First-principles data

## diamond cubic silicon, substitutional Ag, charge +1, spin 1, about Cs symmetry, nucleus: Si with 4 Si at 2.35 to 2.36 Å, 3.75 Å from the atom with the most spin, mean of 2 alike
HSE06 results
remark: the ground state is unsure; the isotropic part lacks core polarization
weakest principal silicon-29 hyperfine coupling: -6.90 MHz
intermediate-magnitude principal value of the ²⁹Si hyperfine tensor: -7.15 MHz
largest-magnitude principal value of the ²⁹Si hyperfine tensor: -14.4 MHz

## interstitial O in amorphous In-Ga-Zn oxide (In:Ga:Zn = 1:1:4), at a site where it rests at charge 0 as a peroxide ion, with O bonded to Zn at 2.00 Å, In at 2.20 Å, and O bonded to Zn at 1.97 Å, Zn at 1.99 Å, Fermi level at the conduction band minimum, against ½O2
DD-PBE0 results
remark: a learned potential made the glass; not checked against measurements, and a related check on crystals missed; one site in one model
energy required to form the defect in charge state 0: 0.62 eV

## Cr dissolved interstitially in a-SiCN:H with 39% H, charge +3, Fermi level at mid-gap, mean over cells' lowest sites
DD-PBE0 on r2SCAN geometries results
remark: not checked against measurements; the glass is a bond-switching model; the glass settled further in some cells
solution energy relative to a free chromium atom: 2.72 eV

## diffusion of the Ta vacancy along the (11-21) twin boundary in WC-type TaN
PBEsol results
remark: not checked against measurements
diffusion barrier along [1-100]: 2.47 eV
diffusion barrier along [11-2-6]: 2.47 eV
lowest-direction migration energy relative to bulk: 0.60 eV
migration barrier in the easiest direction minus the bulk's, plus the segregation energy: -0.43 eV

## amorphous In-Zn-O with In:Zn = 1:3, Zn atom (bonded to 4 O; 2.85 Å from the defect) at an O vacancy holding one H (charge +1; as H on metal; the missing O was bonded to 1 In and 3 Zn; nearest metals Zn at 1.8 Å, In at 2.1 Å, Zn at 2.5 Å, Zn at 2.6 Å and Zn at 2.9 Å)
r2SCAN results
remark: not checked against measurements; a learned potential made the glass; without the cell's charged background, about 0.2 eV higher per unit of positive charge; with the core hole its sign may differ
initial-state ΔBE(Zn 1s) vs. the Zn mean in the defect-free film: 0.52 eV
initial-state ΔBE(Zn 1s) vs. the same atom without the defect: 0.13 eV

## hexagonal gallium nitride, Fe on the Ga site adjacent to Li on the Ga site, in its lowest form at each charge
HSE06 results
remark: the spin is unsure; not checked against measurements
acceptor ionization energy (-1/0): 0.67 eV
pressure coefficient of the (0/-1) charge transition level with respect to the valence band edge: -4 meV/GPa
pressure coefficient of the depth of the (0/-1) charge transition level below the conduction band edge: 42 meV/GPa

## unmodified nickel (111), ordered monolayer of the amine C18H39N (R-NH2 → RNH2*, R = octadecyl), 3.85 molecules per nm², 1 per cell
rev-vdW-DF2 results
remark: this kind of calculation missed its lab check
coating thickness t (highest atom of the surface before coating to highest atom of the monolayer, H ignored): 17.5 angstrom

## elementary step CH3OH* → CH3* + OH* on CoSi2(110) with mixed Co/Si termination
rev-vdW-DF2 results
d_TS(C-O), breaking bond: 2.21 angstrom
TS imaginary mode frequency with a frozen slab (absolute value): 338 cm-1
net Bader charge of the adsorbate at the transition state: -0.53 e
ZPE correction to E_a,fwd: -0.18 eV